DFT results

With HSE, we obtain for the Be_Al defect in tetragonal ordered In0.5Al0.5P [No. 115] (chemical potentials referenced to the elemental phases) (remark: not checked against measurements) a formation energy with Fermi level in mid gap of 0.99 eV, a most stable charge with Fermi level in mid gap of -1 e, a formation energy with Fermi level at valence band top (charge 0) of 1.93 eV and a formation energy with Fermi level at valence band top (charge -1) of 2.13 eV.